Simulation summary

Within PBEsol, orthorhombic CaSn2Te3 (Immm) is found to have a lowest q = 0 optical phonon frequency ν_opt (minus sign if imaginary) of 46.42 cm^-1.
rhombohedral cadmium cyanamide (R-3m) (under +3.6% shear between [11-20] and [0001]) was studied in HSE06, where its calculated minimum direct energy gap equals 3.673 eV, its energy relative to the unstrained structure equals 0.762 meV/atom and its shearing stress (τ) equals 0.506 GPa.
Within SevenNet-0 (machine-learned potential), orthorhombic NbNiSi (Imm2) is found to have a G_VRH of 44.48 GPa, a Hill-averaged Young's modulus of 122.9 GPa, a ΔE relative to Pnma of 75.69 meV/atom, a ν (Hill average) of 0.381, a polycrystalline longitudinal sound velocity of 5.660 km s⁻¹ and an aggregate shear-wave velocity VS of 2.480 km s⁻¹.
Within PBEsol, monoclinic Pt2ZnSi (P21/m) is found to have a calculated density of 13.05 g/cm3, a mean NN distance of 2.458 angstrom, a cell parameter a of 5.478 angstrom, a lattice parameter b of 3.495 angstrom, a cell parameter along the c axis of 6.431 angstrom and an angle β between the conventional lattice vectors a and c of 90.40 degrees.
Within LDA, tetragonal InAl4Sb2As3 (I-4m2) is found to have a second-order elastic constant C33 of 94.61 GPa, a second-order elastic constant C44 of 44.71 GPa, a ν (Hill average) of 0.266, an estimated Vickers hardness (empirical correlation) of 5.293 GPa, a polycrystalline longitudinal sound velocity of 4.961 km s⁻¹ and an aggregate shear-wave velocity VS of 2.801 km s⁻¹.
BaPbScTiO6 (F-43m) was studied in SevenNet-l3i5 (machine-learned potential) (remark: without LO-TO splitting), where its highest phonon wavenumber at q = 0 (without LO–TO splitting) equals 734 cm^-1.
Within r²SCAN, trigonal SrCuO6I (P-31c) is found to have an atomic volume of 13.7 Å³/atom.
Within r²SCAN, rhombohedral Y6MoO12 (R-3) is found to have a ΔEf of -3.62 eV atom⁻¹.
calcium ferrite-type CaAl2O4 (Pnma) (at a pressure of 8 GPa) was studied in HSE06, where its calculated band gap equals 6.80 eV.
Within PET-OMat-S (machine-learned potential), monoclinic Pb6S5 (C2/m) (remark: without LO-TO splitting) is found to have a highest phonon wavenumber at q = 0 (without LO–TO splitting) of 212 cm^-1.
trigonal CuPdAu7 (P-31c) was studied in LDA (remark: doubtful: it includes the strain energy of another functional's geometry), where its ΔEf equals 0.01 eV atom⁻¹.
triclinic Cu2B2S3Se (P1) (C2 ordering, 50% unlike pairs) was studied in PBEsol, where its atomic volume equals 14.4 Å³/atom.
orthorhombic InAl2Sb3 (Imm2) (under +1.5% shear between [010] and [100]) was studied in PBEsol, where its lowest q = 0 optical phonon frequency ν_opt (minus sign if imaginary) equals 48.28 cm^-1.
Within EV93, orthorhombic lead zirconate (Amm2) (under +3% shear between [100] and [010]) is found to have a conduction-band effective mass of 0.39 m₀.
rhombohedral Al8PAs4Sb3 (R3m) was studied in PET-MAD-S 1.6 (machine-learned potential), where its second-order elastic constant C44 equals 31.75 GPa, its ν (Hill average) equals 0.260, its estimated Vickers hardness (empirical correlation) equals 5.277 GPa, its polycrystalline longitudinal sound velocity equals 5.332 km s⁻¹, its aggregate shear-wave velocity VS equals 3.037 km s⁻¹ and its θD from elastic constants equals 343.8 K.
Within HSE06, BaZnSi (P63/mmc) (+2.4% biaxial strain in the (10-10) plane) is found to have a calculated band gap of 0.00 eV.